Compound  Case  Method  Remark  Energy stored in the relaxed damage [eV]
InGaZnO4 (IGZO)  oxygen recoil atom, layered, Ga/Zn-ordered structure, axes b < a < c, bonded to 1 Ga and 3 In, 182-atom cell at 0 K, kicked along [-1 0.76 0.51], 20° from pointing at a bonded neighbour, on a line that passes 0.8 Å from the In atom 2.1 Å ahead, one trajectory after a recoil of 29.7 eV  PBEsol on r²SCAN geometries  not checked against measurements; may depend on the k-points and the cell's size  4.90